When a neutral Ag vacancy in AgTaCl6 (space group R-3) (32-atom cell) is calculated with MS1, the calculated largest gap near E_F is 2.119 eV and the calculated E_LUMO − E_HOMO is 0.000 eV. We ran r²SCAN on a neutral Zn vacancy in Gd2ZnO4 (space group C2/m) (28-atom cell, from the pure elements) (remark: doubtful) and found that its formation energy E_f is 5.2 eV. When the CdHg2S3(100) surface (space group Cmc21) (6.2 Å film) is calculated with HSE, the calculated E_gap is 2.7 eV. We ran r²SCAN on zirconium at the lutetium position (site 2 of 3) in Lu2Te3 (space group R-3) (1 in 12) and found that its total spin magnetic moment of the cell is 1 μ_B and its maximum spin magnetic moment on a single atom is 0.552 μ_B.